When amorphous indium gallium zinc oxide (In:Ga:Zn = 4:1:1 in atomic ratio) with interstitial oxygen (at a site where it rests at charge 0 as a peroxide ion, with O bonded to In at 2.21 Å, In at 2.24 Å, and O bonded to In at 2.16 Å, In at 2.19 Å, In at 2.36 Å, Fermi level at the conduction band minimum, against ½O2) is calculated with r²SCAN (remark: a learned potential made the glass; not checked against measurements, and a related check on crystals missed; one site in one model), the ΔE_f (charge 0) is 0.68 eV and the ΔE_f (charge -2) is -0.45 eV.
When the gas-phase dissociative ionization e⁻ + SnH2Cl2 → SnH2Cl + Cl⁺ + 2 e⁻ is calculated with B2GP-PLYP-D3(BJ)//ωB97X-D3(BJ) (remark: not checked against measurements), the thermodynamic energy threshold E_thr at 0 K is 16.74 eV.
When [Zn(C2H3N3)2(H2O)4]²⁺ in aqueous solution (octahedral, singlet, ligand bound by 2 ring N, protonated at ring N ×2; ligand, in any protonation state: 1,2,4-triazole) is calculated with B3LYP-D4/C-PCM with 12 explicit outer waters, the mean Zn–N_ring bond distance is 2.148 Å, the average Zn–O_w bond distance is 2.147 Å, the H-bond count with outer waters (solute as donor) is 7 and the count of accepted hydrogen bonds from outer-sphere water is 3.
When the etch step (*Si)GeCl3 + HCl(g) → *SiH + GeCl4(g) (HCl breaking the last Ge-Si back bond) on Si(111) surface with each topmost Si atom bonded to one H atom (simulation cell of 1.15 nm²) is calculated with r²SCAN+rVV10 (remark: not checked against measurements), the adsorption energy E_ads before reaction (negative = exothermic) is -0.23 eV, the energy of the separated products relative to the separated reactants is 0.18 eV, the energy of the adsorbed products relative to the separated reactants is -0.10 eV and the E_des of the gaseous product is 0.29 eV.